First-principles data

At the the Boltzmann equation for a metal (r²SCAN, scaled by Ziman's formula, with PBEsol's spin-orbit correction) level, tetragonal In<sub>4</sub>SbSe<sub>3</sub> (space group I4/mmm, no. 139) shows a phonon contribution to the resistivity at 77 K from Ziman's formula with the r2SCAN functional and any spin-orbit coupling (SOC) correction of 7.15 μΩ-cm.
At the the Boltzmann equation for a metal (r²SCAN, scaled by Ziman's formula, with PBEsol's spin-orbit correction) level, orthorhombic Y<sub>3</sub>GeTe<sub>2</sub> (space group Immm, no. 71) shows a phonon contribution to the resistivity at 77 K from Ziman's formula with the r2SCAN functional and any spin-orbit coupling (SOC) correction of 4.31 μΩ-cm.